With r²SCAN+rVV10, we obtain for the band of the bend of OH bonded to Si (the 2nd highest in wavenumber of 3 such; one mode per cell) at the reacting site before the step Mg-O-H* + HfCl4 → Mg-O-HfCl3* + HCl (earlier: MgCp2 binds at O-H and loses Cp as CpH, then H2O replaces the grafted group's Cp with OH, releasing CpH) on α-cristobalite SiO2(101) with a single-silanol density of 4.9 nm⁻² (1.6 nm² cell) (remark: not checked against measurements; other bonds also changed, which the equation doesn't show) an out-of-plane IR intensity per cell of 8.0 km/mol.